DFT results

formula, space group, theory, remark, top optical phonon [cm-1]
WVN, C2/m, DFT (PBEsol), without LO-TO splitting, 701
NbTe2Br2, P-1, SevenNet-l3i5+D3(BJ) (machine-learned potential), doubtful: it relaxed to a cell whose proportions differ from the given one's by over 8%; without LO-TO splitting, 225
Hf3InN, Pm-3m, r2SCAN meta-GGA, without LO-TO splitting, 457
MgCdHg2Se4, I-42m, DFT (PBEsol), without LO-TO splitting, 271